Simulation summary

r2SCAN predicts that R3m InGaZnO$_4$ with 6.25% of the O atoms replaced by S (3.1×10²¹ cm⁻³) (crystal with Ga and Zn in separate layers, periodic array of neutral dopants, site beside 1 Ga and 3 Zn, at the undoped r2SCAN lattice, site symmetry 3m, no spin-orbit coupling) (remark: not checked against measurements; another form is close in energy, and other methods may prefer it) has an E$_v$(doped) − E$_v$(undoped) for the lowest sublevel of the split edge of -0.472 eV, a spectral weight of the lowest VBM-derived level of 15 %, a doping shift ΔE$_v$ of the second-lowest-energy component of the split VB edge of 0.396 eV and a weight of the second-lowest split VBM level in the spectral function of 62 %.
rev-vdW-DF2 gives an ordered monolayer of the aminosilane C14H16F17NSi (O-H* + R-SiMe2(NMe2) → O-SiMe2R* + HNMe2, R = 1H,1H,2H,2H-perfluorodecyl) on α-quartz SiO2(0001) with 9.7 geminal silanols per nm² (3.25 molecules per nm², 2 per cell) (remark: this kind of calculation missed its lab check; such changes were mostly too negative) a change in work function after coating, taken as the vacuum-level step with band bending neglected of 0.46 eV.